Calculated properties

Calculations on the breaking of the silicon-silicon bond in SiHF₂-SiH₃ (a molecular model of silicon) by the HF₂⁻ ion in water (3 further explicit waters, etchant at 1 mol/L, associative path) with LC-ωPBE-D3(BJ)/SMD//B3LYP-D4 (remark: this method missed its lab check; in ωB97M-V/SMD it lies below a neighboring minimum, so is no barrier from that side) yield a ΔG‡ of TS4 measured from the separated reactants at 25 °C (step with 2 H transfers) of 36.3 kJ/mol.
Calculations on the Si-N hydrolysis reaction, assisted by H₂PO₄⁻, in aqueous etching of silicon nitride (modeled as a Si(NH₂)₂(OH)-NHSiH₃ cluster) (3 further explicit waters, etchant at 1 mol/L, associative path) with ωB97M-V/SMD//B3LYP-D4 (remark: this method missed its lab check; in ωB97M-V/SMD it lies below a neighboring minimum, so is no barrier from that side) yield a relative Gibbs energy of TS4 (hydrogen transfer, 25 °C, separated reactants taken as zero) of -20.8 kJ/mol.
With ωB97M-V/SMD//B3LYP-D4, we obtain for H₂O₂-mediated Ta–O bond scission in the Ta₂O₅ model cluster TaO(OH)₂-OTaO(OH)₂ in water without cleavage of the etchant's O–O bond (3 further explicit waters, etchant at 1 mol/L, a path on which the metal first binds the new group) (remark: this method missed its lab check; includes the metal's uptake of water; the metal may hold too few waters; forms with a further bridge, which can be much lower, were left out) a ΔG‡ of TS4 measured from the separated reactants at 25 °C (step with 2 H transfers) of -51.2 kJ/mol, a Gibbs energy of the fourth intermediate relative to the separated reactants (with the bond whole and a new group other than water on the metal, 25 °C) of -97.0 kJ/mol, a relative free energy ΔG of the Ta–O bond-breaking transition state TS5 at 25 °C (separated reactants taken as zero) of -43.5 kJ/mol and a G_rel of the product complex (25 °C, reference: infinitely separated reactants) of -57.1 kJ/mol.
With ωB97M-V/C-PCM//B3LYP-D4, we obtain for the aqueous cleavage of the Si-Sn bond of SiF3-SnH3 (a cluster model of SiGeSn) by HF (3 further explicit waters, etchant at 1 mol/L, associative path) (remark: this method missed its lab check; in ωB97M-V/SMD it lies below a neighboring minimum, so is no barrier from that side) a relative Gibbs energy of TS4 (hydrogen transfer, 25 °C, separated reactants taken as zero) of 41.3 kJ/mol.
With PBE0-D3(BJ)/SMD//B3LYP-D4, we obtain for the reaction in water of the HF₂⁻ anion with the silicon nitride model compound Si(NH₂)₃-NHSiH₃ to break the Si–N bond (3 further explicit waters, etchant at 1 mol/L, associative path) (remark: this method missed its lab check) a ΔG‡ of TS4 (Si–N bond scission) measured from the separated reactants at 25 °C of 17.2 kJ/mol and a G_rel of the product complex (25 °C, reference: infinitely separated reactants) of -21.6 kJ/mol.
With LC-ωPBE-D3(BJ)/SMD//B3LYP-D4, we obtain for the aqueous cleavage of the Si-N bond of SiF3-NHSiH3 (a cluster model of silicon nitride) by water (helped by H3PO4) (3 further explicit waters, etchant at 1 mol/L, associative path) (remark: this method missed its lab check; in ωB97M-V/SMD it lies below a neighboring minimum, so is no barrier from that side) a relative Gibbs energy of TS4 (hydrogen transfer, 25 °C, separated reactants taken as zero) of -40.7 kJ/mol.
Calculations on the aqueous cleavage of the Si-N bond of Si(NH2)F2-NH2 (a cluster model of silicon nitride) by acid hydrolysis with H3O⁺ (3 further explicit waters, etchant at 1 mol/L, associative path) with r²SCAN-D4/SMD//B3LYP-D4 (remark: this method missed its lab check) yield a ΔG (separated reactants → TS4, Si–O bond forms, T = 25 °C) of -52.9 kJ/mol, a Gibbs free energy at 25 °C of adduct intermediate Int5 referenced to the infinitely separated reactants of -84.5 kJ/mol, a Gibbs energy of the fifth transition state relative to the separated reactants (Si-N breaks and H transfer, 25 °C) of -27.4 kJ/mol and a G_rel of the product complex (25 °C, reference: infinitely separated reactants) of -119.4 kJ/mol.
With ωB97M-V/SMD//B3LYP-D4, we obtain for the aqueous oxidation of the Si-P bond of SiH2(OH)-PH2 (a cluster model of phosphorus-doped silicon) by peracetic acid (3 further explicit waters, etchant at 1 mol/L, multistep oxidation) (remark: this method missed its lab check) a ΔG (separated reactants → TS4, Si–O bond forms, T = 25 °C) of -284.7 kJ/mol, a Gibbs energy of the fourth intermediate relative to the separated reactants (adduct after the oxidant has split, 25 °C) of -301.4 kJ/mol and a G_rel of the product complex (25 °C, reference: infinitely separated reactants) of -400.7 kJ/mol.